Relaxed structures from a DFT study of these cases:
- an O vacancy with added N near the interface of Al2O3 on cation-terminated In0.5Ga0.5As(001)
- an O vacancy near the interface of Al2O3 on cation-terminated In0.5Ga0.5As(001)

They can include metastable forms and reference structures, such as a clean host or a free molecule. Learned potentials proposed many of the starting structures, and made any amorphous part.

A periodic cell (Al58As48Ga28H2In28NO97, charge +1), relaxed in r2SCAN:
262
Lattice="11.849 0 0 0 11.7451 0 0.4268 0.5867 31.418" pbc="T T T"
In 0.477 0.119 0.044
In 6.547 5.626 0.009
Ga 9.117 3.137 0.097
O 7.887 10.598 0.132
Ga 2.671 3.307 0.229
In 11.456 6.609 0.267
In 6.148 0.071 0.448
Ga 8.992 9.282 0.839
Ga 2.931 9.178 0.857
As 4.401 4.745 1.512
As 7.67 1.814 1.66
As 10.28 4.72 1.661
As 7.558 7.468 1.742
As 1.702 1.664 1.824
As 1.573 7.471 1.831
As 10.567 10.788 1.88
As 4.447 10.638 2.01
In 0.075 3.226 3.107
In 5.946 3.277 3.067
Ga 9.042 0.372 3.222
Ga 3.134 6.088 3.185
Ga 8.91 6.081 3.242
In 6.028 8.968 3.273
In 0.105 9.123 3.304
Ga 3.03 0.354 3.395
As 1.717 4.638 4.628
As 7.663 10.544 4.623
As 4.489 1.808 4.714
As 10.337 1.849 4.708
As 7.549 4.63 4.69
As 4.364 7.601 4.729
As 10.324 7.582 4.671
As 1.713 10.545 4.791
In 6.064 0.255 6.128
In 0.125 6.132 6.109
Ga 8.988 9.082 6.133
In 11.914 0.316 6.152
Ga 3.067 3.225 6.158
Ga 8.951 3.234 6.186
In 6.005 6.142 6.165
Ga 3.057 9.085 6.232
As 7.623 1.728 7.644
As 1.701 1.754 7.618
As 4.413 4.681 7.64
As 10.354 4.696 7.612
As 1.681 7.596 7.643
As 7.615 7.628 7.61
As 4.453 10.565 7.634
As 10.338 10.555 7.61
Ga 3.064 0.284 9.091
Ga 8.991 0.263 9.111
In 6.022 3.214 9.106
In 11.94 3.214 9.094
Ga 3.056 6.14 9.107
Ga 8.994 6.167 9.078
In 6.024 9.082 9.113
In 11.92 9.081 9.093
As 7.633 4.707 10.548
As 1.674 10.56 10.534
As 4.421 1.748 10.563
As 10.365 1.731 10.569
As 1.674 4.699 10.561
As 4.439 7.581 10.565
As 10.351 7.598 10.576
As 7.632 10.534 10.574
In 6.058 0.301 12.035
Ga 3.045 3.233 12.01
Ga 9.006 3.242 12.014
Ga 3.021 9.05 11.97
In 11.954 0.265 12.077
In 11.945 6.144 12.094
In 6.063 6.159 12.091
Ga 8.974 9.047 12.055
As 4.408 10.507 13.358
As 1.67 1.825 13.486
As 7.64 1.819 13.471
As 4.42 4.666 13.481
As 1.685 7.65 13.527
As 10.335 10.502 13.495
As 10.371 4.645 13.551
As 7.67 7.596 13.595
Ga 3.091 12.019 14.773
Ga 9.001 0.306 14.904
In 5.986 9.138 14.946
In 5.982 3.198 15.003
Ga 3.066 6.14 14.95
In 11.941 3.217 15.128
Ga 9.04 6.074 15.113
In 11.841 9.009 15.06
As 1.629 10.708 16.218
As 4.525 1.48 16.329
As 7.452 10.807 16.297
As 4.512 7.539 16.396
As 10.384 1.585 16.502
As 7.649 4.52 16.517
As 1.777 4.717 16.483
As 10.435 7.469 16.659
Ga 2.928 9.05 17.424
Ga 8.756 9.111 17.549
Ga 3.085 2.912 17.646
In 6.516 6.445 17.838
In 0.442 0.484 18.043
Ga 8.89 2.833 18.015
O 1.536 8.024 18.153
In 0.519 6.209 18.338
In 6.113 0.4 18.353
N 7.4 8.172 18.355
O 1.624 2.141 18.579
O 7.872 1.521 18.939
O 4.348 3.347 18.941
H 9.669 3.736 19.005
O 2.84 10.037 19.087
O 8.763 10.27 19.117
O 3.375 6.034 19.508
O 4.322 0.733 19.585
Al 1.371 9.011 19.593
O 5.76 10.327 19.703
O 0.748 4.64 19.767
Al 4.59 4.853 19.79
O 6.088 5.806 19.816
Al 7.243 9.321 19.77
O 11.521 9.363 19.831
O 11.684 11.791 19.967
Al 1.167 2.968 20.076
Al 10.207 10.677 20.133
Al 4.054 10.819 20.156
O 11.809 6.974 20.462
Al 4.39 2.263 20.587
Al 8.044 1.497 20.766
O 11.483 2.526 20.819
O 6.295 2.216 20.897
O 2.286 8.332 20.946
Al 3.122 6.826 20.998
O 9.607 0.52 21.134
O 2.616 2.939 21.088
O 7.201 8.246 21.229
Al 0.482 5.53 21.256
Al 11.024 8.361 21.331
O 4.763 4.029 21.379
Al 6.228 6.731 21.361
O 9.607 9.557 21.401
O 8.589 3.122 21.504
Al 11.446 0.876 21.657
O 3.21 10.629 21.797
Al 10.318 3.307 21.949
Al 6.727 3.711 21.91
O 7.375 11.946 21.929
O 2.147 5.674 21.993
O 4.575 6.936 21.984
O 4.329 1.196 22.168
O 10.985 4.928 22.24
O 1.278 0.937 22.393
Al 3.094 4.091 22.439
O 6.949 5.456 22.369
O 9.923 7.411 22.47
Al 8.517 8.572 22.501
O 0.362 9.065 22.518
Al 2.18 9.256 22.47
Al 6.01 1.101 22.615
Al 9.005 11.511 22.82
Al 2.897 12.109 22.827
O 10.888 11.455 23.044
O 11.04 2.322 23.243
O 6.54 2.712 23.36
Al 10.304 6.051 23.497
O 1.634 3.758 23.61
O 2.909 8.107 23.634
O 4.186 4.757 23.7
O 8.583 9.98 23.677
Al 1.078 2.07 23.799
Al 3.841 6.568 23.803
O 7.641 7.7 23.847
Al 11.833 10.232 23.819
O 8.856 1.189 23.959
Al 7.292 6.004 24.054
O 1.821 10.341 24.067
O 8.977 5.189 24.244
O 6.19 0.476 24.383
O 2.829 1.295 24.362
O 11.786 6.373 24.44
Al 7.348 1.797 24.611
Al 1.215 5.12 24.732
O 5.32 6.816 24.73
Al 10.342 1.682 24.898
Al 8.208 8.948 25.102
Al 2.433 8.989 25.098
O 12.121 1.461 25.238
Al 5.069 4.646 25.242
O 11.051 9.559 25.241
O 6.828 4.788 25.255
O 2.664 5.95 25.258
O 6.384 9.552 25.397
O 9.508 7.57 25.56
Al 8.565 4.147 25.709
Al 11.435 7.775 25.708
O 10.264 3.36 25.78
Al 3.722 1.462 25.886
Al 5.429 8.164 25.891
Al 6.102 11.231 25.853
O 4.659 3.023 25.97
O 7.852 2.528 26.084
O 1.277 8.32 26.218
O 3.761 8.76 26.217
O 9.778 0.5 26.273
O 1.065 4.309 26.312
O 4.597 11.803 26.549
O 8.62 9.702 26.704
Al 10.314 10.508 26.701
Al 0.766 1.052 26.845
O 4.565 5.358 26.907
Al 2.651 5.109 27.021
O 2.422 1.492 27.128
Al 11.446 3.669 27.087
Al 9.408 6.649 27.057
O 11.172 6.566 27.053
O 6.598 7.475 27.086
O 12.123 11.178 27.065
O 6.97 12.051 27.208
O 8.758 5.036 27.26
Al 8.485 1.269 27.363
Al 2.629 8.098 27.597
Al 4.889 3.663 27.739
O 11.58 2.076 27.876
O 1.95 6.454 27.989
Al 7.657 8.832 28.038
Al 5.628 6.331 28.126
O 3.134 3.812 28.215
O 10.846 9.45 28.216
Al 12.139 6.206 28.448
O 4.193 7.562 28.411
Al 5.436 12.105 28.353
O 4.942 2.093 28.477
O 6.303 4.609 28.48
O 8.889 7.457 28.471
O 6.087 9.712 28.456
O 8.855 2.655 28.551
Al 12.232 10.419 28.622
Al 8.048 4.21 28.719
O 11.771 4.497 28.689
O 1.98 9.526 28.694
Al 3.109 1.956 28.757
O 9.25 12.037 28.815
Al 10.553 1.429 29.217
O 3.733 11.904 29.154
Al 5.216 8.565 29.435
Al 10.016 8.471 29.462
O 8.459 9.49 29.535
O 6.207 7.11 29.75
O 11.458 7.181 29.682
O 11.76 11.781 29.719
Al 3.043 10.474 29.764
Al 8.086 11.149 29.784
O 6.536 12.029 29.834
O 1.752 2.14 29.928
Al 0.655 3.538 30.016
O 8.348 4.743 30.439
O 10.911 2.68 30.578
O 4.199 9.382 30.592
H 4.164 3.265 30.698
O 1.498 4.651 31.078
O 10.482 8.81 31.187
O 2.152 10.78 31.252

A periodic cell (Al58As48Ga28H2In28NO97, charge +1), relaxed in r2SCAN:
262
Lattice="11.849 0 0 0 11.7451 0 0.4268 0.5867 31.418" pbc="T T T"
In 6.551 5.625 0.042
In 0.5 0.081 0.117
Ga 9.093 3.105 0.09
O 7.922 10.609 0.126
Ga 2.699 3.288 0.249
In 11.437 6.608 0.307
In 6.153 0.052 0.449
Ga 2.944 9.157 0.891
Ga 8.996 9.276 0.867
As 4.407 4.726 1.512
As 10.27 4.684 1.649
As 7.665 1.797 1.662
As 1.716 1.663 1.841
As 1.572 7.456 1.844
As 7.56 7.465 1.756
As 10.574 10.763 1.911
As 4.46 10.623 2.019
In 0.069 3.209 3.129
In 5.945 3.258 3.089
Ga 9.043 0.359 3.241
Ga 3.129 6.064 3.2
Ga 8.91 6.057 3.247
In 6.029 8.954 3.306
In 0.109 9.096 3.347
Ga 3.039 0.336 3.411
As 1.716 4.617 4.639
As 7.665 10.53 4.638
As 4.49 1.787 4.73
As 10.339 1.829 4.722
As 7.548 4.618 4.696
As 10.319 7.547 4.685
As 4.362 7.575 4.738
As 1.717 10.537 4.804
In 0.124 6.105 6.128
Ga 8.982 9.055 6.142
In 6.06 0.23 6.15
In 11.917 0.298 6.177
Ga 3.063 3.201 6.171
Ga 8.95 3.218 6.19
In 6.008 6.124 6.183
Ga 3.054 9.064 6.239
As 1.695 1.741 7.645
As 7.624 1.715 7.643
As 4.411 4.659 7.645
As 10.35 4.671 7.628
As 1.677 7.58 7.647
As 7.606 7.619 7.635
As 10.337 10.52 7.611
As 4.44 10.54 7.651
Ga 8.98 0.227 9.088
Ga 3.054 0.258 9.105
In 6.024 3.195 9.099
In 11.924 3.187 9.119
Ga 3.053 6.12 9.097
Ga 9.003 6.156 9.082
In 5.996 9.056 9.14
In 11.919 9.056 9.099
As 7.63 4.7 10.538
As 4.437 1.723 10.558
As 10.346 1.668 10.567
As 1.671 4.693 10.56
As 4.396 7.558 10.597
As 10.354 7.588 10.603
As 1.665 10.522 10.561
As 7.618 10.523 10.573
In 6.051 0.275 12.039
Ga 3.056 3.219 11.962
Ga 8.982 3.193 11.958
Ga 2.984 9.02 12.021
Ga 8.954 9.043 12.041
In 6.068 6.155 12.069
In 11.986 6.157 12.1
In 11.914 11.939 12.086
As 1.73 1.734 13.406
As 4.425 10.458 13.385
As 7.612 1.823 13.478
As 10.402 4.568 13.451
As 4.429 4.661 13.458
As 7.643 7.614 13.595
As 10.246 10.499 13.556
As 1.637 7.658 13.67
Ga 3.076 11.94 14.763
Ga 8.966 0.378 14.948
Ga 8.956 5.906 14.887
In 5.869 3.109 14.985
In 12.026 3.146 14.953
Ga 3.182 6.17 14.955
In 6.01 9.168 15.004
In 11.657 8.992 15.186
As 1.539 10.694 16.236
As 1.907 4.579 16.331
As 4.473 1.389 16.386
As 10.501 1.636 16.424
As 7.548 4.55 16.386
As 7.337 10.975 16.401
As 4.604 7.588 16.566
As 10.136 7.202 16.665
Ga 2.793 9.023 17.397
Ga 3.005 2.775 17.642
Ga 9.093 3.139 17.691
In 6.941 6.709 17.727
N 8.756 7.84 17.73
In 0.395 5.977 17.85
Ga 8.759 9.727 17.826
In 12.051 11.997 18.14
O 1.492 7.81 18.154
O 10.412 10.383 18.368
In 6.102 0.562 18.507
O 1.508 2.156 18.629
O 8.104 1.88 18.665
H 9.912 4.076 18.655
O 4.323 3.341 18.868
O 2.533 9.954 19.149
O 8.114 10.544 19.494
O 4.016 0.796 19.562
Al 4.893 4.854 19.593
O 3.561 5.939 19.596
O 0.664 4.849 19.731
O 6.26 6.07 19.687
Al 1.479 8.579 19.693
O 5.377 10.304 19.916
Al 1.15 3.138 20.025
Al 9.898 10.868 20.018
Al 3.734 10.888 20.118
O 11.649 11.527 20.226
Al 8.25 1.765 20.39
Al 4.335 2.315 20.503
O 11.945 7.52 20.501
O 6.52 1.415 20.618
Al 6.904 10.086 20.692
O 11.495 2.544 20.788
O 5.411 3.825 20.98
Al 3.28 6.761 21.033
O 9.428 0.605 21.127
O 2.673 3.171 21.09
Al 0.446 5.834 21.141
O 2.5 8.302 21.073
O 8.645 3.301 21.307
Al 6.292 6.827 21.31
O 7.18 8.39 21.313
O 9.723 9.593 21.288
Al 11.47 0.866 21.662
Al 11.011 8.489 21.653
O 3.095 10.756 21.842
Al 10.388 3.419 21.892
Al 6.941 3.844 21.883
O 2.07 5.786 21.987
O 4.676 6.93 22.049
O 4.396 1.304 22.103
O 10.992 5.1 22.139
O 7.216 11.171 22.087
O 7.046 5.566 22.337
Al 6.104 0.875 22.378
O 1.279 1.071 22.386
Al 2.805 4.188 22.543
Al 2.26 9.326 22.549
O 9.928 7.46 22.565
Al 8.493 8.559 22.559
O 0.44 9.212 22.572
Al 2.935 0.555 22.767
Al 9.01 11.423 22.827
O 6.705 2.548 23.028
O 10.891 11.496 23.046
O 10.969 2.41 23.238
O 4.165 4.745 23.53
Al 10.3 6.068 23.566
O 1.468 3.826 23.66
O 2.971 8.158 23.703
O 8.785 9.883 23.728
Al 1.015 2.106 23.83
Al 3.864 6.598 23.784
O 8.817 1.104 23.883
O 7.638 7.701 23.901
Al 11.893 10.358 23.93
Al 7.251 6.017 24.07
O 8.963 5.176 24.237
O 1.848 10.371 24.198
O 6.146 0.473 24.287
O 2.801 1.42 24.324
Al 7.306 1.775 24.473
O 11.785 6.42 24.471
O 5.333 6.754 24.742
Al 1.166 5.171 24.82
Al 10.271 1.669 24.886
O 6.771 4.691 25.132
O 12.062 1.392 25.206
Al 4.992 4.679 25.2
O 2.708 5.887 25.221
Al 8.247 8.927 25.151
Al 2.462 9.013 25.181
O 11.083 9.581 25.282
O 6.401 9.547 25.367
O 9.536 7.555 25.574
Al 8.537 4.114 25.698
O 10.255 3.354 25.792
Al 11.444 7.811 25.783
Al 6.079 11.241 25.78
Al 3.707 1.479 25.861
O 7.852 2.479 25.939
O 4.612 3.054 25.916
Al 5.456 8.155 25.899
O 9.744 12.227 26.241
O 1.302 8.294 26.263
O 3.794 8.713 26.273
O 1.049 4.308 26.353
O 4.565 11.79 26.458
O 8.627 9.684 26.732
Al 10.301 10.515 26.743
Al 0.751 1.037 26.829
O 4.55 5.359 26.901
O 2.402 1.489 27.094
Al 11.418 3.65 27.125
Al 2.659 5.074 27.063
O 11.176 6.539 27.078
Al 9.409 6.629 27.078
O 6.606 7.448 27.076
O 12.113 11.171 27.096
O 8.685 5.047 27.222
O 6.949 12.031 27.153
Al 8.452 1.27 27.335
Al 4.885 3.651 27.716
Al 2.653 8.06 27.658
O 11.551 2.037 27.861
O 1.949 6.42 28.002
Al 7.652 8.818 28.067
O 3.141 3.779 28.215
Al 5.618 6.328 28.151
O 10.863 9.412 28.208
Al 5.455 12.07 28.335
O 4.939 2.055 28.393
O 6.069 9.684 28.434
O 8.665 2.663 28.454
O 6.253 4.616 28.485
Al 12.138 6.174 28.49
O 8.893 7.447 28.483
O 4.196 7.519 28.475
Al 0.411 10.364 28.633
Al 3.107 1.922 28.746
Al 7.987 4.222 28.721
O 11.753 4.466 28.715
O 2.01 9.496 28.711
O 9.283 12.05 28.791
O 3.746 11.874 29.113
Al 10.669 1.302 29.255
Al 10.021 8.458 29.479
Al 5.233 8.552 29.466
O 8.473 9.505 29.521
O 6.26 7.121 29.744
O 11.467 7.176 29.699
Al 3.07 10.462 29.786
Al 8.126 11.167 29.791
O 11.802 11.697 29.752
O 6.558 12.012 29.807
O 1.723 2.081 29.886
Al 0.653 3.492 30.042
O 8.34 4.736 30.423
O 10.896 2.621 30.547
O 4.224 9.377 30.611
H 4.136 3.192 30.681
O 1.523 4.61 31.059
O 10.478 8.81 31.19
O 2.183 10.769 31.264

A periodic cell (Al58As48Ga28H2In28NO97, charge +1), relaxed in HSE06:
262
Lattice="11.849 0 0 0 11.7451 0 0.4268 0.5867 31.418" pbc="T T T"
In 6.514 5.614 0.041
In 0.492 0.077 0.105
Ga 9.069 3.102 0.074
O 7.883 10.591 0.12
Ga 2.669 3.281 0.236
In 11.423 6.59 0.303
In 6.142 0.041 0.45
Ga 8.967 9.257 0.839
Ga 2.924 9.155 0.866
As 4.395 4.704 1.522
As 10.258 4.672 1.65
As 7.648 1.787 1.663
As 1.697 1.656 1.839
As 7.539 7.446 1.757
As 1.553 7.457 1.841
As 10.555 10.746 1.893
As 4.451 10.607 2.015
In 0.055 3.201 3.128
In 5.94 3.245 3.092
Ga 9.035 0.348 3.233
Ga 8.902 6.048 3.245
Ga 3.117 6.061 3.194
In 6.018 8.942 3.302
In 0.092 9.095 3.338
Ga 3.031 0.327 3.403
As 1.701 4.612 4.638
As 7.652 10.519 4.638
As 4.484 1.777 4.731
As 10.335 1.815 4.723
As 7.538 4.608 4.7
As 10.316 7.541 4.687
As 4.359 7.565 4.741
As 1.702 10.529 4.801
In 6.055 0.223 6.147
In 0.118 6.101 6.128
Ga 8.975 9.046 6.142
In 11.913 0.292 6.176
Ga 3.056 3.197 6.169
Ga 8.946 3.207 6.191
In 6.004 6.116 6.181
Ga 3.046 9.057 6.236
As 1.689 1.734 7.649
As 7.614 1.706 7.649
As 4.412 4.654 7.649
As 10.352 4.663 7.632
As 7.599 7.606 7.641
As 10.338 10.513 7.615
As 1.669 7.574 7.654
As 4.441 10.534 7.652
Ga 8.98 0.22 9.09
Ga 3.057 0.256 9.106
In 6.022 3.191 9.102
In 11.927 3.185 9.12
Ga 3.054 6.117 9.102
Ga 9 6.144 9.087
In 5.993 9.049 9.136
In 11.916 9.053 9.103
As 4.44 1.721 10.571
As 10.357 1.661 10.571
As 1.671 4.686 10.57
As 7.623 4.69 10.554
As 4.401 7.558 10.608
As 10.36 7.578 10.609
As 1.664 10.521 10.566
As 7.613 10.512 10.576
In 6.055 0.268 12.037
Ga 3.06 3.219 11.979
Ga 8.991 3.18 11.962
Ga 2.984 9.024 12.03
Ga 8.953 9.03 12.04
In 6.068 6.153 12.08
In 11.998 6.158 12.105
In 11.933 11.948 12.091
As 1.725 1.745 13.44
As 4.42 10.474 13.399
As 7.63 1.793 13.486
As 10.415 4.566 13.45
As 4.427 4.67 13.479
As 10.285 10.466 13.547
As 7.644 7.612 13.613
As 1.643 7.663 13.684
Ga 3.062 11.939 14.797
Ga 9.024 0.338 14.923
Ga 8.986 5.912 14.893
In 5.893 3.113 14.962
In 12.016 3.159 14.979
Ga 3.183 6.185 14.99
In 5.986 9.156 14.999
In 11.667 8.97 15.207
As 1.564 10.653 16.284
As 4.481 1.436 16.386
As 10.521 1.591 16.442
As 7.596 4.507 16.365
As 1.846 4.649 16.372
As 7.283 11.039 16.389
As 4.612 7.595 16.595
As 10.171 7.157 16.707
Ga 3.084 2.925 17.634
Ga 2.816 9.004 17.551
Ga 9.102 3.088 17.719
In 6.904 6.592 17.734
N 8.735 7.742 17.751
Ga 8.425 9.547 17.765
In 0.503 0.514 18.112
In 0.445 6.032 18.05
O 1.45 7.869 18.219
In 6.042 0.677 18.535
O 1.616 2.24 18.649
O 8.086 1.857 18.692
H 9.927 4.039 18.664
O 4.395 3.358 18.891
O 2.615 9.997 19.157
O 8.465 10.413 19.423
O 4.058 0.803 19.589
O 3.551 5.935 19.592
Al 4.886 4.87 19.671
O 6.259 6.071 19.709
Al 1.13 8.719 19.721
O 0.743 4.809 19.789
O 5.569 10.409 19.823
O 11.331 9.441 19.853
O 11.547 11.904 20.004
Al 1.214 3.138 20.096
Al 3.837 10.866 20.123
Al 10.127 10.782 20.205
Al 8.273 1.757 20.426
O 6.524 1.449 20.63
Al 4.382 2.308 20.558
O 11.907 7.244 20.57
Al 7.089 10.1 20.65
O 11.525 2.649 20.828
O 5.413 3.828 21.033
Al 3.199 6.823 20.981
O 2.356 8.329 20.989
O 2.736 3.158 21.124
O 9.456 0.626 21.167
Al 0.47 5.73 21.25
O 8.645 3.314 21.317
Al 6.284 6.859 21.327
O 7.196 8.412 21.32
Al 10.948 8.506 21.426
O 9.561 9.758 21.591
Al 11.436 0.983 21.68
O 3.139 10.718 21.828
Al 10.371 3.438 21.931
Al 6.948 3.848 21.917
O 2.123 5.768 22.033
O 4.634 6.965 21.988
O 7.257 11.19 22.037
O 4.421 1.264 22.125
O 10.984 5.069 22.23
O 1.299 1.081 22.342
O 7.021 5.581 22.349
Al 6.133 0.856 22.39
O 9.877 7.485 22.488
O 0.366 9.143 22.528
Al 2.189 9.298 22.487
Al 2.846 4.181 22.572
Al 8.484 8.607 22.647
Al 2.938 0.512 22.755
Al 9.06 11.342 22.816
O 6.743 2.526 23.037
O 10.946 11.496 23.008
O 10.975 2.361 23.211
O 4.198 4.752 23.532
Al 10.267 6.137 23.545
O 2.934 8.139 23.648
O 1.481 3.807 23.657
Al 3.844 6.596 23.73
Al 1.042 2.08 23.821
O 8.859 1.054 23.882
O 7.602 7.713 23.939
O 8.711 9.92 23.866
Al 11.856 10.278 23.866
Al 7.255 6.022 24.078
O 1.81 10.338 24.13
O 8.953 5.204 24.237
O 2.798 1.388 24.313
O 6.183 12.19 24.282
Al 7.36 1.729 24.462
O 11.758 6.433 24.472
O 5.29 6.76 24.734
Al 1.14 5.175 24.795
Al 10.275 1.655 24.889
O 6.764 4.711 25.145
Al 2.434 8.989 25.122
O 12.064 1.422 25.208
Al 4.983 4.722 25.204
O 2.692 5.87 25.198
Al 8.198 8.924 25.219
O 11.075 9.577 25.278
O 6.37 9.55 25.423
O 9.514 7.561 25.587
Al 8.532 4.122 25.689
O 10.248 3.356 25.775
Al 11.427 7.812 25.773
Al 6.078 11.251 25.794
Al 3.696 1.503 25.856
O 7.864 2.476 25.917
O 4.578 3.089 25.914
Al 5.424 8.148 25.902
O 1.29 8.296 26.238
O 3.761 8.726 26.231
O 1.024 4.329 26.337
O 9.748 12.232 26.262
O 4.576 11.837 26.462
Al 10.3 10.51 26.731
Al 0.736 1.047 26.825
O 8.622 9.684 26.778
O 4.529 5.385 26.902
Al 2.636 5.091 27.032
O 2.389 1.498 27.085
Al 11.406 3.659 27.109
Al 9.399 6.636 27.085
O 11.162 6.558 27.082
O 6.593 7.454 27.079
O 12.098 11.184 27.092
O 8.682 5.05 27.22
O 6.943 12.048 27.167
Al 8.451 1.281 27.336
Al 2.635 8.083 27.62
Al 4.854 3.68 27.704
O 11.544 2.051 27.861
O 1.943 6.439 27.982
Al 5.599 6.34 28.143
Al 7.656 8.814 28.096
O 3.111 3.8 28.198
O 10.868 9.417 28.212
Al 5.446 12.128 28.333
O 4.915 2.096 28.402
O 8.646 2.678 28.445
O 4.186 7.555 28.437
O 6.233 4.63 28.471
Al 12.137 6.183 28.475
O 8.886 7.441 28.501
O 6.101 9.68 28.485
Al 0.406 10.38 28.622
Al 3.087 1.946 28.731
Al 7.963 4.231 28.71
O 11.747 4.476 28.7
O 2.005 9.521 28.688
O 9.261 12.073 28.812
O 3.744 11.896 29.102
Al 10.657 1.31 29.246
Al 10.031 8.457 29.477
Al 5.217 8.552 29.46
O 8.495 9.507 29.538
O 11.479 7.175 29.702
O 11.796 11.71 29.747
O 6.209 7.104 29.758
Al 3.068 10.478 29.761
Al 8.095 11.164 29.778
O 6.541 12.041 29.813
O 1.714 2.092 29.884
Al 0.635 3.496 30.023
O 8.301 4.729 30.427
O 10.875 2.635 30.535
O 4.201 9.378 30.595
H 4.126 3.208 30.672
O 1.496 4.603 31.06
O 10.467 8.78 31.199
O 2.183 10.784 31.243
